Calculations on GaV<sub>2</sub>O<sub>4</sub> (P2/c) with r2SCAN+U yield a density of 5.28 g/cm³ and an energy above competing phases of 14 meV/atom.